r2SCAN+rVV10 predicts that bis(ethylcyclopentadienyl)ruthenium adsorbed on a full inhibitor layer of methanethiol (bound by MeSH → CH3S* + ½ H2; 6.1 per nm²), less one molecule per cell, on bare Cu(111) (1.48 nm² cell) (remark: the inhibitors move aside, over an unknown barrier) has a shortest distance from the molecule's H to the surface's Cu of 2.47 Å, a height of the precursor's Ru above the undisturbed layer's top heavy atom of 1.8 Å and a net Bader charge of the adsorbed molecule of -0.02 e.